Simulation summary

Calculations on TaRu₃O₈ (Cmmm) with WC (remark: doubtful: it includes the strain energy of another functional's geometry) yield a formation energy of -1.6 eV per atom.